Simulation summary

gaseous MoO
functional: ωB97M-V//PBE0-D3(BJ)
energy of the broken-symmetry triplet relative to the quintet: 26.1 kJ/mol
energy of the broken-symmetry singlet relative to the quintet: 52.5 kJ/mol

gaseous RuO
functional: r2SCAN-D4//PBE0-D3(BJ)
remark: spin-orbit coupling is treated only roughly
energy of the broken-symmetry triplet relative to the quintet: 56.5 kJ/mol
energy of the broken-symmetry singlet relative to the quintet: 76.0 kJ/mol

gaseous ReI3
functional: ωB97M(2)//PBE0-D3(BJ)
energy of the broken-symmetry triplet relative to the quintet: 43.6 kJ/mol
energy of the broken-symmetry singlet relative to the quintet: 68.9 kJ/mol

gaseous WI2
functional: ωB97M-V//PBE0-D3(BJ)
energy of the broken-symmetry triplet relative to the quintet: 52.3 kJ/mol